DFT results

We ran r2SCAN meta-GGA on LiMgAs (Pnma) and found that its m_e* is 0.30 m0.

We ran r2SCAN meta-GGA on cesium tin iodide (Cmmm) and found that its m_e* is 0.19 m0.

We ran r2SCAN meta-GGA on Zr₃I₄Br₂ (Cm) and found that its m_e* is 0.63 m0.

We ran r²SCAN+rVV10 on CaMn₂AsP (P2₁/m) and found that its m_e* is 1.12 m0.

When FeRuP8 (C2) is calculated with r2SCAN meta-GGA, the m_e* is 0.53 m0.

We ran r2SCAN meta-GGA on the lithium tin oxide Li₂Sn₂O₅ (C2/m) and found that its m_e* is 0.41 m0.

When the sodium cadmium antimonide NaCdSb (Pnma) is calculated with r2SCAN meta-GGA, the m_e* is 0.15 m0.

We ran r2SCAN meta-GGA on Hg₂AlPSe₂ (Cmc2₁) and found that its m_e* is 0.12 m0.

We ran r2SCAN meta-GGA on YSnSbO₆ (P4₂nm) and found that its m_e* is 0.35 m0.

We ran r2SCAN meta-GGA on double perovskite Ba₂YBiO₆ (Fm3̄m) and found that its m_e* is 0.52 m0.

When the calcium magnesium nickel hydride CaMgNiH₄ (P2₁3) (carriers: electrons) is calculated with HSE06 with spin-orbit coupling where it matters, the m_e* is 1.69 m0.

We ran r2SCAN meta-GGA on InTeI (P2₁/c) and found that its m_e* is 0.62 m0.

We ran r²SCAN+U on SrNiO2 (Fd-3m) and found that its m_e* is 0.56 m0.

When lutetium arsenate (I4₁/amd) is calculated with r2SCAN meta-GGA, the m_e* is 0.44 m0.

We ran r²SCAN+rVV10 on Pb4MnSe5 (R-3m) and found that its m_e* is 0.27 m0.

We ran r²SCAN+D4 on GaTeCl (Pnnm) and found that its m_e* is 0.47 m0.

We ran r²SCAN+D4 on W₃MoSe₄S₄ (P6̄m2) and found that its m_e* is 0.44 m0.

When HgAsO₃ (P3̄1m) is calculated with r2SCAN meta-GGA, the m_e* is 0.23 m0.

When thallium tellurite (P3) is calculated with r2SCAN meta-GGA, the m_e* is 0.67 m0.

When Aurivillius-phase strontium bismuth tantalate (Cmc2₁) is calculated with r2SCAN meta-GGA, the m_e* is 0.56 m0.

When the thallium iron selenide TlFeSe₂ (C2/m) is calculated with r2SCAN meta-GGA, the m_e* is 4.08 m0.

We ran r²SCAN, without spin-orbit coupling on CaIn2N2 (P63/mmc) and found that its m_e* is 0.14 m0.

When TaNbO4Br2 (Cm) is calculated with r2SCAN meta-GGA, the m_e* is 0.67 m0.

We ran r2SCAN meta-GGA on the sodium indium gallium oxide Na₂InGaO₄ (I4̄) and found that its m_e* is 0.36 m0.

When the lanthanum gallium oxide La₃GaO₆ (Cmc2₁) is calculated with r2SCAN meta-GGA, the m_e* is 0.72 m0.

We ran r2SCAN meta-GGA on Sr2MnZnSb2F2 (P-4m2) and found that its m_e* is 0.51 m0.

When Cs2Hg3Sn2S8 (P-1) is calculated with r²SCAN+rVV10, the m_e* is 0.34 m0.

We ran r²SCAN+D4 on ThGeTe₄ (Cmc2₁) and found that its m_e* is 0.44 m0.

When BaTeO3 (P21/m) is calculated with r2SCAN meta-GGA, the m_e* is 2.21 m0.

When Bi₂S₂ICl (Pmm2) is calculated with r2SCAN meta-GGA, the m_e* is 0.26 m0.

When Te₂IBr (C2/m) is calculated with r2SCAN meta-GGA, the m_e* is 0.37 m0.

When CaBi2Br2 (P-3m1) is calculated with r²SCAN+rVV10, the m_e* is 0.09 m0.